Calculated properties

HSE06 predicts that Zn$_{5}$Ag$_{5}$Sr$_{2}$ [Pmmm, no. 47] has a density of states within about 0.4 eV of the Fermi energy of 0.384 states/eV per atom.
r2SCAN gives a neutral Mg antisite on the Ru site in Ru$_{2}$MgGe$_{2}$ [P4/mbm, no. 127] (periodic cell with 30 atoms) a density of states within about 0.4 eV of the Fermi energy of 0.323 states/eV per atom.
rVV10 gives a neutral V-on-Co antisite in CoVS3 [P21/m] (30-atom cell) a density of states within about 0.4 eV of the Fermi energy of 0.649 states/eV per atom, a spin polarization near the Fermi level of 6.81 %, a total spin magnetic moment of the cell of 0.718 μB and a maximum site-projected spin moment of 0.865 μB.
LDA predicts that InNi$_{3}$Ag [C2/m, no. 12] has a density of states within about 0.4 eV of the Fermi energy of 1.010 states/eV per atom and a maximum site-projected spin moment of 0.001 μB.
BEEF-vdW gives WMnFeAl [F-43m] a density of states within about 0.4 eV of the Fermi energy of 0.425 states/eV per atom.
r2SCAN+D3(BJ)-ATM gives a neutral missing As atom (4-fold site) in Ag$_{4}$Ba$_{2}$SbAs$_{3}$ [P$\bar{4}$m2, no. 115] (periodic cell with 30 atoms) (remark: doubtful: the average over energy may be far from the value at the Fermi level itself, and can even change the other way) a density of states within about 0.4 eV of the Fermi energy of 0.279 states/eV per atom.
LDA predicts that a neutral missing Ag atom (site 2 of 2) in Ag$_{2}$CaTeSe$_{4}$ [Imma, no. 74] (periodic cell with 32 atoms) has a density of states within about 0.4 eV of the Fermi energy of 0.512 states/eV per atom.
r2SCAN+SOC gives a neutral Mo antisite on the Ir site in IrMoTiZr [F$\bar{4}$3m, no. 216] (periodic cell with 32 atoms) a density of states within about 0.4 eV of the Fermi energy of 0.749 states/eV per atom.
r2SCAN+SOC predicts that a neutral missing Al atom in Al$_{3}$RuTi$_{2}$ [P6$_{3}$/mmc, no. 194] (periodic cell with 36 atoms) has a density of states within about 0.4 eV of the Fermi energy of 0.849 states/eV per atom.
PBEsol gives a Ti-on-Pt substitution in PtTe$_{2}$ [P$\bar{3}$m1, no. 164] (with 25% titanium) (remark: doubtful: it relaxed to a cell whose proportions differ from the given one's by over 8%) a density of states within about 0.4 eV of the Fermi energy of 0.433 states/eV per atom.
rev-vdW-DF2 gives Hf substituting for Ta in TaIrSi [Pnma] (25% Hf) a density of states within about 0.4 eV of the Fermi energy of 0.397 states/eV per atom.
r2SCAN gives a Cu-on-Co substitution in CoCrV$_{2}$ [P4/mmm, no. 123] (substituted fraction x = 1/8) (remark: doubtful) a density of states within about 0.4 eV of the Fermi energy of 0.800 states/eV per atom, a spin polarization near the Fermi level of 50.81 %, a total spin magnetic moment of the cell of 8.062 μB and a maximum site-projected spin moment of 1.316 μB.
r2SCAN gives a Ca-on-Ti substitution in C54 TiSi$_{2}$ (substituted fraction x = 1/12) a density of states within about 0.4 eV of the Fermi energy of 0.385 states/eV per atom.
MS1 gives CoIrSr$_{2}$Si$_{2}$ [P$\bar{4}$m2, no. 115] a density of states within about 0.4 eV of the Fermi energy of 0.492 states/eV per atom.
SOGGA gives a neutral Al-on-Sc antisite in CaScPt2Al [I-4m2] (25-atom cell) a density of states within about 0.4 eV of the Fermi energy of 0.527 states/eV per atom.
v2-sregTM predicts that In$_{11}$Sr$_{3}$ [C2/m, no. 12] has a density of states within about 0.4 eV of the Fermi energy of 0.384 states/eV per atom.